DFT results

We ran r2SCAN-L on Cu2Ni3Sn2 (space group Cm) (+4.5% shear strain between [100] and [010]) and found that its density of states within about 0.2 eV of the Fermi level is 0.629 states/eV per atom.